First-principles data

SnPbRb₂I₆ [P4/mmm], at the lattice parameters of Cs₂PbSnI₆
functional: PBEsol+D3(BJ)
theoretical energy band gap: 0.79 eV

SnTi₂Ba₃O₉ [Cmmm], +1.2% [100] uniaxial strain
functional: SevenNet-0 (machine-learned potential)
volume: 13.7 Å^3/atom

TaBiCa₂O₆ [I4/m], at 5 GPa
functional: DFT (PBE)
ΔV/V: -3.584 %

MgGd3Co8 [R3m]
functional: PBE+U
enthalpy of formation: -0.13 eV atom⁻¹

YH₂Cl [P6/mmm]
functional: DFT (PBEsol)
shear modulus (VRH average): 22.86 GPa
E_Hill: 61.34 GPa
C11: 127.0 GPa
C12: 37.38 GPa
C13: 3.39 GPa
C33: 250.6 GPa

Al₂ScLaO₆ [I4̄2m], at 1.5 GPa
functional: SevenNet-l3i5+D3(BJ) (machine-learned potential)
volume: 10.1 Å^3/atom

ZrSiTe [P4/nmm], -1% [110] uniaxial strain
functional: PBE+D3(BJ)
E_strained − E_unstrained: 1.380 meV per atom
applied uniaxial stress (σ > 0 for tension): -2.089 GPa

cubic NiLaO₃
functional: DFT (PBE)
DOS near EF (about ±0.2 eV): 0.246 states/eV per atom

NbZrSr₂O₆ [P4/mmm], at 16 GPa
functional: DFT (r2SCAN)
DOS near EF (about ±0.2 eV): 0.200 states/eV per atom

Na2TeCl3Br3 [R3m]
functional: DFT (PBEsol)
min. optical phonon freq. at Γ (imag. as negative): -56.26 1/cm

LiAgTaNbO6 [R3], on the lattice of NaLiTaNbO6
functional: DFT (PBEsol)
remark: doubtful
hole effective mass (harmonic mean over directions): 1.970 mₑ

Al₂Nb₅C₃ [R3̄m]
functional: DFT (PBEsol)
ρ: 6.748 g/cm³
⟨dNN⟩: 2.309 Å
lattice parameter along the a axis: 3.093 Å
unit-cell parameter c: 49.39 Å
average distance from the Nb site to its first coordination shell: 2.183 Å